First-principles data

According to r²SCAN+rVV10, Cs2NpSnTe4 (P2/m) has a nearest neighbours (Np–Te) of 3.04 Å, a nearest neighbours (Sn–Te) of 3.17 Å and a nearest neighbours (Cs–Te) of 3.75 Å.